Simulation summary

1. In3 Mg1 Rh1 Sc1 [Pmma, orthorhombic], La(Sc), 1-in-4 replacement: PBEsol substitution energy E_sub -0.52 eV
2. As2 Pd7 Zr1 [Fmmm, orthorhombic], Pt(Pd) (12-fold site), 1-in-21 replacement: MVS D(E) averaged from about 0.4 eV below to about 0.4 eV above E_F 0.420 states/eV per atom
3. Co1 Fe1 Ni3 Pt3 [C2/m, monoclinic]: HSE06 mean atomic volume 13.4 Å^3/atom
4. Cu1 F4 Na2 [P2_1/c, monoclinic]: PBEsol highest spin moment of any atom 0.705 μ_B
5. ScCoH3 [Cmcm]: PBEsol (remark: without LO-TO splitting) highest-frequency Γ mode without LO–TO splitting 1743 cm-1
6. (10-10)-oriented O1 Sc2 Zr1 surface [P6_3/mmc, hexagonal], 10.9 Å thick film: r2SCAN surface formation energy 1.71 J/m^2
7. (100)-oriented Fe3 Ir1 surface [Pmmn, orthorhombic], 4.0 Å thick film: r2SCAN D(E) averaged from about 0.2 eV below to about 0.2 eV above E_F 0.761 states/eV per atom, spin polarization near the Fermi level -50.43 %, highest spin moment of any atom 3.313 μ_B
8. Cd5ZnS4Te2 [Pmm2]: HSE06 calculated density 5.090 g/cc, mean distance to the closest neighbouring atom 2.551 angstrom, unit-cell parameter a 4.252 angstrom, b-axis lattice constant 12.87 angstrom, c-axis length 6.026 angstrom, mean interatomic distance between tellurium and its 4 nearest neighbouring atoms 2.754 angstrom
9. (11-20)-oriented As1 C2 Hf4 In1 surface [P-6m2, hexagonal], 5.0 Å thick film: r²SCAN+SOC D(E) averaged from about 0.2 eV below to about 0.2 eV above E_F 0.513 states/eV per atom
10. Au1 Nb1 Zr2 [P4/mmm, tetragonal]: MACE-MPA-0 (machine-learned potential) shear modulus (VRH average) 34.25 GPa, Young's modulus E in the Hill approximation 93.29 GPa, elastic tensor component C11 168.6 GPa, elastic tensor component C12 114.5 GPa, elastic tensor component C13 84.63 GPa, elastic tensor component C33 131.4 GPa
11. Co3 Ir1 Pt2 Ti2 [C2/m, monoclinic]: r2SCAN (remark: doubtful) magnetization M 0.45 μB per atom
12. (10-10)-oriented ordered W0.625Mo0.375 surface [R32, rhombohedral], 4.1 Å thick film: PBEsol surface formation energy 3.53 J/m^2
13. La3Si2C2 [I4/mmm], (100) surface, 9.5 Å film: HSE06 calculated band gap 0.00 eV
14. Ni1 P3 Sr2 Zn2 [P6_3/mmc, hexagonal], Au(Zn), 1-in-12 replacement: r2SCAN unit-cell parameter a 4.015 angstrom, c-axis length 23.24 angstrom, ⟨d_NN⟩ (dopant site, 4-fold coordination) 2.563 angstrom, change in average atomic volume 0.519 %
15. Re1 S6 Ta1 W1 [Cm, monoclinic], two-dimensional crystal, number of layers: 1: r²SCAN+D3(BJ) cleavage energy 0.45 J/m^2
16. ordered InAlTe2.5S0.5 [Cm, monoclinic]: r²SCAN+D3(BJ) formation energy per atom -0.52 eV atom⁻¹
17. Fe8 Si1 [I4/mmm, tetragonal]: r2SCAN (remark: doubtful: it includes the strain energy of another functional's geometry) formation energy per atom 0.25 eV atom⁻¹
18. In1 Se2 [C2/m, monoclinic]: MACE-MPA-0+D3(BJ) (machine-learned potential) B_0 32 GPa
19. Ga1 La2 Ni2 [C2/c, monoclinic], Zn(Ga), 1-in-6 replacement: r2SCAN unit-cell parameter a 9.519 angstrom, b-axis lattice constant 5.559 angstrom, c-axis length 8.003 angstrom, ⟨d_NN⟩ (dopant site, 4-fold coordination) 2.611 angstrom, change in average atomic volume -0.045 %
20. Ni3 Pt5 Si8 [Pm, monoclinic], neutral V(Si) (site 7 of 8), supercell size: 32 atoms: HSE06 D(E) averaged from about 0.4 eV below to about 0.4 eV above E_F 0.202 states/eV per atom
21. Co1 Fe1 Mn2 [I-4m2, tetragonal]: HSE06 D(E) averaged from about 0.2 eV below to about 0.2 eV above E_F 0.309 states/eV per atom, spin polarization near the Fermi level -35.53 %, highest spin moment of any atom 3.604 μ_B
22. Hf1 Se4 [P4/mcc, tetragonal]: HISS D(E) averaged from about 0.4 eV below to about 0.4 eV above E_F 0.071 states/eV per atom
23. ordered Mg0.5Zn0.25Hg0.25Se0.5Te0.5 [Amm2, orthorhombic]: PBEsol B_0 45 GPa
24. Ag1 Cr1 S4 Ti1 [I2_12_12_1, orthorhombic], Te(S) (next to 1 Ag, 2 Cr and 1 Ti), 1-in-16 replacement: PBEsol total spin moment per cell 12 μ_B, highest spin moment of any atom 2.659 μ_B
25. SrCa3Ir2Rh6 [R3m]: r2SCAN mean atomic volume 18.1 Å^3/atom
26. Al2 Cu3 Ga1 Se6 [C2, monoclinic], Co(Al) (site 1 of 3), 1-in-8 replacement: vdW-DF-C09 (remark: doubtful: the moment doesn't fit the electron count, so bands are partly filled on this k-mesh) total spin moment per cell 2.282 μ_B, highest spin moment of any atom 2.003 μ_B
27. Co1 Hf2 Si2 [C2/m, monoclinic]: PBEsol B_0 180 GPa
28. Ge1 Hf1 O8 Sn2 [Immm, orthorhombic]: r2SCAN mean atomic volume 11.5 Å^3/atom
29. Pd1 Sc1, (110) slab, thickness ~9 Å, Zr replacing the outermost Sc atoms: PBEsol D(E) averaged from about 0.2 eV below to about 0.2 eV above E_F 0.852 states/eV per atom
30. ordered Rb0.5Li0.5HBrCl [C2, monoclinic]: PET-MAD-S 1.6 (machine-learned potential) isotropic aggregate V_S 1.581 km/s, Debye temperature from elastic constants 178.0 K
31. Ca1 Sc1 Se2 [R-3m, rhombohedral]: SOGGA D(E) averaged from about 0.2 eV below to about 0.2 eV above E_F 0.476 states/eV per atom, mean Fermi velocity ⟨v_F⟩ 4.758 10⁵ m/s
32. (100)-oriented Ge3 La1 Os1 surface [I4mm, tetragonal], 4.4 Å thick film: rMS-RPBEl (remark: doubtful: it includes the strain energy of another functional's geometry) surface formation energy 1.20 J/m^2